Ni7 Ti6 (R-3m), V_Ti^{×} (15-fold site), 52 atoms per supercell / r2SCAN meta-GGA / average outward relaxation of the first-neighbor shell around the defect -0.022 Å / largest host-atom relaxation distance 0.152 Å
Te3 Ti2 (R-3), Te_Ti^{×} (7-fold site), 30 atoms per supercell / r2SCAN meta-GGA / average outward relaxation of the first-neighbor shell around the defect 0.183 Å / largest host-atom relaxation distance 0.301 Å
Ag2 O4 P1 (I4/mmm), V_O^{×}, 28 atoms per supercell / r2SCAN meta-GGA / average outward relaxation of the first-neighbor shell around the defect -0.206 Å / largest host-atom relaxation distance 0.864 Å
Al4 Pt1 Rh3 (P4/mmm), V_Pt^{×}, 32 atoms per supercell / r2SCAN meta-GGA / average outward relaxation of the first-neighbor shell around the defect -0.042 Å / largest host-atom relaxation distance 0.070 Å
Au5 Ba4 Ge3 (Cm), V_Ge^{×} (next to 3 Au), 36 atoms per supercell / r2SCAN meta-GGA / average outward relaxation of the first-neighbor shell around the defect 0.267 Å / largest host-atom relaxation distance 0.331 Å
Ge1 La8 S3 Te4 (R-3m), V_S^{×}, 32 atoms per supercell / r2SCAN meta-GGA / average outward relaxation of the first-neighbor shell around the defect 0.060 Å / largest host-atom relaxation distance 0.092 Å
BaCuCrAs2 (I-4m2), neutral Cr-on-Cu antisite, 25-atom cell / r2SCAN meta-GGA / average outward relaxation of the first-neighbor shell around the defect 0.021 Å / largest host-atom relaxation distance 0.050 Å
B1 Ni6 Si2 (P31m), B_Ni^{×} (12-fold site), 27 atoms per supercell / r2SCAN meta-GGA (remark: doubtful: the result may have an error that comes from the set-up or the analysis) / average outward relaxation of the first-neighbor shell around the defect 0.105 Å